crystal	case	theory	ground-state partial charge on C from Bader analysis [e]	net Bader charge of the core-ionized carbon atom, core-hole charge included [e]	number of electrons gained by the adsorbate on core-hole formation from Bader analysis, which overestimates the charge transfer
α-cristobalite SiO2(101) with 4.9 Q³ silanols/nm²	C atom (in a molecule with no bond to the surface; bonded to H and 2 N; C-N 1.33 Å) of intact adsorbed 1,2,4-triazole, θ = 0.61 nm⁻²	r²SCAN on r²SCAN+rVV10 geometries	1.07	-0.16	0.11